Simulation summary

V_O in low-density a-InGaZnO4 (5.24 g/cm³) by HISS (remark: a learned potential made the glass; not checked against measurements) → σ(Em,min) over sites, single vacancy hop, q = +2 0.33 eV